First-principles data

According to r2SCAN+rVV10, Ca2SnS4 [Fd-3m] has a total magnetic moment per atom of 0.00 μ_B/atom.
At the the RPA on the spins' coupling (on r2SCAN+U's orbitals) level, Ac2CuFeO6 [I4/m] shows an E_AFM − EFM (RPA) of -508 meV per magnetic atom.
At the DFT (r2SCAN) level, MgHg2CoTe4 [I-42m] shows a volume of 32.7 Å^3/atom.
At the r2SCAN+rVV10 level, a (331)-oriented half-Heusler LiInSn surface shows a surface energy σ of 0.68 J/m2.